First-principles data

crystal, space group, system, theory, formation energy from the elements [eV atom⁻¹]
TiHf (25% Hf), "P63/mmc, no. 194", randomly substituted solid solution, DFT (r2SCAN), 0.0